Calculated properties

[LC-ωPBE-D3(BJ)/SMD//B3LYP-D4] HF2⁻-mediated W–O bond scission in the WO3 model cluster WO2(OH)-OWO2OH in water, with 2 extra explicit water molecules and 1 M etchant, route where the new group first attaches to the metal (remark: this method missed its lab check; rough, as its top isn't a saddle; the metal has fewer neighbors than in many solids, so may react far more easily than its film; the metal may hold too few waters; ωB97M-V's barriers on metals are below measured ones; forms with a further bridge, which can be much lower, were left out): Gibbs energy barrier at 25 °C (largest rise from the reactants or any minimum reached first) = 36.9 kJ/mol, log10 of the Eyring rate per bond in s⁻¹ (25 °C, 1 mol/L of etchant) = 6.3
[ωB97M-V/SMD//B3LYP-D4] aqueous reaction Si(NH2)2(OH)-NHSiH3 + OH⁻ (Si–N scission, SiN_x cluster model), 4 additional explicit water molecules, 1 M etchant, associative mechanism (remark: this method missed its lab check; ωB97M-V's Si-N barriers are far below those from measured etch rates): Gibbs energy barrier at 25 °C (largest rise from the reactants or any minimum reached first) = 55.6 kJ/mol, log10 of the Eyring rate per bond in s⁻¹ (25 °C, 1 mol/L of etchant) = 3.1, log10 of the second-order Eyring rate constant per bond in L mol⁻¹ s⁻¹ (25 °C, dilute limit) = 3.9
[LC-ωPBE-D3(BJ)/SMD//B3LYP-D4] GeH2(OH)-SiH3 + ClO⁻ reaction in aqueous solution (Ge–Si bond oxidation, SiGe cluster model), extra explicit H2O: 3, etchant: 1 mol/L, reaction type: multistep oxidation (remark: this method missed its lab check; only the oxidant's O transfer was searched, and its Cl transfer may be much faster; ωB97M-V's barriers for Ge and SiGe are far above those from measured etch rates): Gibbs energy barrier at 25 °C (largest rise from the reactants or any minimum reached first) = 52.6 kJ/mol, log10 of the Eyring rate per bond in s⁻¹ (25 °C, 1 mol/L of etchant) = 3.6
[PBE0-D3(BJ)/SMD//B3LYP-D4] H3PO4-mediated Si–N bond breaking with H3O⁺ participation in the Si(OH)3-N(SiH3)2 cluster model of SiN_x in aqueous media, 3 additional explicit water molecules, 1 M preassociated etchant, associative pathway (remark: this method missed its lab check; ωB97M-V's Si-N barriers are far below those from measured etch rates): Gibbs energy barrier at 25 °C (largest rise from the reactants or any minimum reached first) = 62.9 kJ/mol, log10 of the Eyring rate per bond in s⁻¹ (25 °C, 1 mol/L of preassociated etchant) = 1.8
[LC-ωPBE-D3(BJ)/SMD//B3LYP-D4] aqueous oxidation of the Si-H bond of SiH2(CH3)-H (a cluster model of hydrogen-rich SiC or SiCO) by H2O2, +3 explicit H₂O, c(etchant) = 1 mol/L, stepwise oxidation, alternative to the most favorable path found (remark: this method missed its lab check): Gibbs energy barrier at 25 °C (largest rise from the reactants or any minimum reached first) = 164.4 kJ/mol
[PBE0-D3(BJ)/SMD//B3LYP-D4] the aqueous cleavage of the In-As bond of In(OH)2(H2O)-AsH2 (a cluster model of InAs) by HF, 6 further explicit waters, etchant at 1 mol/L, an alternative to the lowest path found, a path on which the metal first binds the new group (remark: this method missed its lab check; rough, as a constrained structure stands in for a saddle; the metal has fewer neighbors than in many solids, so may react far more easily than its film; the metal may hold too few waters; ωB97M-V's barriers on metals are below measured ones): Gibbs energy barrier at 25 °C (largest rise from the reactants or any minimum reached first) = 82.6 kJ/mol
[ωB97M-V/SMD//B3LYP-D4] oxidation of the Ge–Si bond in SiGe (modeled as a GeH(SiH3)2-SiH3 cluster) by H2O2 together with F⁻ in aqueous solution, stepwise oxidation, alternative to the lowest path found, 3 added explicit waters, 1 M preassembled etchant (remark: this method missed its lab check; rough, as a constrained structure stands in for a saddle; ωB97M-V's barriers for Ge and SiGe are far above those from measured etch rates): Gibbs energy barrier at 25 °C (largest rise from the reactants or any minimum reached first) = 93.1 kJ/mol
[ωB97M-V/SMD//B3LYP-D4] aqueous cleavage of the Si-Si bond of SiH(NH2)2-SiH3 (a cluster model of silicon-rich nitride) by water, associative mechanism, in pure water, 3 extra water molecules treated explicitly (remark: this method missed its lab check): Gibbs energy barrier at 25 °C (largest rise from the reactants or any minimum reached first) = 74.7 kJ/mol, log10 of the Eyring rate per bond in s⁻¹ (25 °C, in pure water) = -0.3
[r2SCAN-D4/SMD//B3LYP-D4] HF-induced splitting of Ti(OH)3-OTi(OH)3 (TiO2 model cluster) at its Ti–O bond under aqueous conditions, with 4 extra explicit water molecules and 1 M etchant, route where the new group first attaches to the metal (remark: this method missed its lab check; the metal has fewer neighbors than in many solids, so may react far more easily than its film; the metal may hold too few waters; ωB97M-V's barriers on metals are below measured ones; forms with a further bridge, which can be much lower, were left out): Gibbs energy barrier at 25 °C (largest rise from the reactants or any minimum reached first) = 48.9 kJ/mol, log10 of the Eyring rate per bond in s⁻¹ (25 °C, 1 mol/L of etchant) = 4.2
[LC-ωPBE-D3(BJ)/SMD//B3LYP-D4] cleavage of the Si–O bond in the Sn silicate model cluster Si(OH)3-OSn(OH)3 by aqueous HF, 3 additional explicit water molecules, 1 M etchant, associative mechanism (remark: this method missed its lab check; the metal has fewer neighbors than in many solids, so may react far more easily than its film; the metal may hold too few waters; forms with a further bridge, which can be much lower, were left out): Gibbs energy barrier at 25 °C (largest rise from the reactants or any minimum reached first) = 45.8 kJ/mol, log10 of the Eyring rate per bond in s⁻¹ (25 °C, 1 mol/L of etchant) = 4.8
[ωB97M-V/C-PCM//B3LYP-D4] the aqueous cleavage of the Si-Si bond of Si(OH)3-SiF3 (a cluster model of silicon) by F⁻, 3 further explicit waters, etchant at 1 mol/L, associative path (remark: this method missed its lab check): Gibbs energy barrier at 25 °C (largest rise from the reactants or any minimum reached first) = 22.0 kJ/mol, log10 of the Eyring rate per bond in s⁻¹ (25 °C, 1 mol/L of etchant) = 8.9
[ωB97M-V/C-PCM//B3LYP-D4] the aqueous cleavage of the Sn-O bond of SnF3-OSn(OH)3 (a cluster model of SnO2) by acid hydrolysis with H3O⁺, 3 further explicit waters, etchant at 1 mol/L, hydrolysis (remark: this method missed its lab check; the metal has fewer neighbors than in many solids, so may react far more easily than its film; the metal may hold too few waters; ωB97M-V's barriers on metals are below measured ones; forms with a further bridge, which can be much lower, were left out): Gibbs energy barrier at 25 °C (largest rise from the reactants or any minimum reached first) = 73.0 kJ/mol, log10 of the Eyring rate per bond in s⁻¹ (25 °C, 1 mol/L of etchant) = 0.0
[LC-ωPBE-D3(BJ)/SMD//B3LYP-D4] aqueous-phase breaking of the Si–O bond in SiF-O by H3PO4 at a corner of the triangular prism Si6O9, on the edge linking its two triangles, the remaining corners H-terminated, as a cluster model of SiO2, 3 additional explicit water molecules, 1 M etchant, associative pathway, not the lowest path found (remark: this method missed its lab check): Gibbs energy barrier at 25 °C (largest rise from the reactants or any minimum reached first) = 76.7 kJ/mol
[r2SCAN-D4/SMD//B3LYP-D4] Ge-H bond breaking of GeH2(GeH3)-H, modeling germanium, by water with the help of NH3 in aqueous medium, 3 additional explicit water molecules, 1 M etchant, direct pathway without adduct formation (remark: this method missed its lab check; ωB97M-V's barriers for Ge and SiGe are far above those from measured etch rates): Gibbs energy barrier at 25 °C (largest rise from the reactants or any minimum reached first) = 131.1 kJ/mol, log10 of the Eyring rate per bond in s⁻¹ (25 °C, 1 mol/L of etchant) = -10.2
[ωB97M-V/C-PCM//B3LYP-D4] the aqueous oxidation of the Ge-Si bond of Ge(OH)3-SiH3 (a cluster model of SiGe) by H2O2 with HF, 3 further explicit waters, etchant at 1 mol/L, its parts already together, multistep oxidation (remark: this method missed its lab check; ωB97M-V's barriers for Ge and SiGe are far above those from measured etch rates): Gibbs energy barrier at 25 °C (largest rise from the reactants or any minimum reached first) = 89.0 kJ/mol, log10 of the Eyring rate per bond in s⁻¹ (25 °C, 1 mol/L of preassociated etchant) = -2.8
[PBE0-D3(BJ)/SMD//B3LYP-D4] hydrolysis of the In–N bond in the InN cluster model InF2(H2O)-NHIn(OH)2(H2O) by H2O in aqueous solution, hydrolysis in pure water, 3 additional explicit water molecules (remark: this method missed its lab check; the metal has fewer neighbors than in many solids, so may react far more easily than its film; the metal may hold too few waters; ωB97M-V's barriers on metals are below measured ones; forms with a further bridge, which can be much lower, were left out): Gibbs energy barrier at 25 °C (largest rise from the reactants or any minimum reached first) = 62.5 kJ/mol, log10 of the Eyring rate per bond in s⁻¹ (25 °C, in pure water) = 1.8
[ωB97M-V/SMD//B3LYP-D4] attack of aqueous F⁻, accompanied by NH4⁺, that breaks the Si–Si bond of the Si cluster model SiF3-SiH3, 3 additional explicit water molecules, 1 M preassociated etchant, associative pathway (remark: this method missed its lab check): Gibbs energy barrier at 25 °C (largest rise from the reactants or any minimum reached first) = 81.6 kJ/mol, log10 of the Eyring rate per bond in s⁻¹ (25 °C, 1 mol/L of preassociated etchant) = -1.5
[ωB97M-V/SMD//B3LYP-D4] reaction of H2O2 with HfF3–OHf(OH)3 (model compound for HfO2) in water that cleaves the Hf–O linkage but not the reagent's O–O bond, with 3 extra explicit water molecules and 1 M etchant, route where the new group first attaches to the metal (remark: this method missed its lab check; the metal has fewer neighbors than in many solids, so may react far more easily than its film; the metal may hold too few waters; ωB97M-V's barriers on metals are below measured ones; forms with a further bridge, which can be much lower, were left out): Gibbs energy barrier at 25 °C (largest rise from the reactants or any minimum reached first) = 65.4 kJ/mol, log10 of the Eyring rate per bond in s⁻¹ (25 °C, 1 mol/L of etchant) = 1.3
[ωB97M-V/SMD//B3LYP-D4] the aqueous cleavage of the Ge-Ge bond of Ge(GeH3)(OH)2-GeH3 (a cluster model of germanium) by water, no further explicit waters, etchant at 1 mol/L, direct path with no adduct (remark: this method missed its lab check; ωB97M-V's barriers for Ge and SiGe are far above those from measured etch rates): Gibbs energy barrier at 25 °C (largest rise from the reactants or any minimum reached first) = 163.2 kJ/mol, log10 of the Eyring rate per bond in s⁻¹ (25 °C, in pure water) = -15.8
[DLPNO-CCSD(T)/CBS//B3LYP-D4 plus ωB97M-V/SMD solvation] Si–H bond cleavage in SiH3-H by NH2O⁻ in aqueous solution, 3 additional explicit water molecules, 1 M etchant, associative mechanism (remark: this method missed its lab check): Gibbs energy barrier at 25 °C (largest rise from the reactants or any minimum reached first) = 76.7 kJ/mol, log10 of the Eyring rate per bond in s⁻¹ (25 °C, 1 mol/L of etchant) = -0.6
[PBE0-D3(BJ)/SMD//B3LYP-D4] Si–N bond cleavage in Si(CH2SiH3)(OH)2-NHSiH3 (SiCN cluster model) by OH⁻ and N(CH3)4⁺ in aqueous solution, 1 M pre-complexed etchant, +3 explicit H2O, associative route, alternative to the lowest route found (remark: this method missed its lab check; ωB97M-V's Si-N barriers are far below those from measured etch rates): Gibbs energy barrier at 25 °C (largest rise from the reactants or any minimum reached first) = 71.9 kJ/mol
[r2SCAN-D4/SMD//B3LYP-D4] aqueous HO2⁻ etch step that breaks the Si-N bond of the SiCN model cluster Si(CH3)(NH2)2-NHSiH3 but not the etchant's O-O bond, 3 additional explicit water molecules, 1 M etchant, associative mechanism (remark: this method missed its lab check; ωB97M-V's Si-N barriers are far below those from measured etch rates): Gibbs energy barrier at 25 °C (largest rise from the reactants or any minimum reached first) = 59.8 kJ/mol, log10 of the Eyring rate per bond in s⁻¹ (25 °C, 1 mol/L of etchant) = 2.3
[r2SCAN-D4/SMD//B3LYP-D4] H3PO4-mediated Si–N bond breaking with H3O⁺ participation in the Si(NHSiH3)2(NH2)-NH2 cluster model of SiN_x in aqueous media, 3 additional explicit water molecules, 1 M preassociated etchant, associative pathway (remark: this method missed its lab check; ωB97M-V's Si-N barriers are far below those from measured etch rates): Gibbs energy barrier at 25 °C (largest rise from the reactants or any minimum reached first) = 26.4 kJ/mol, log10 of the Eyring rate per bond in s⁻¹ (25 °C, 1 mol/L of preassociated etchant) = 8.2
[ωB97M-V/C-PCM//B3LYP-D4] HF2⁻-induced splitting of the In–O bond in a water-solvated indium silicate cluster (In(OH)2(H2O)-OSi(OH)3), 3 additional explicit water molecules, 1 M etchant, alternative to the lowest pathway found, incoming group binds to the metal first (remark: this method missed its lab check; the metal has fewer neighbors than in many solids, so may react far more easily than its film; the metal may hold too few waters; ωB97M-V's barriers on metals are below measured ones; forms with a further bridge, which can be much lower, were left out): Gibbs energy barrier at 25 °C (largest rise from the reactants or any minimum reached first) = 34.0 kJ/mol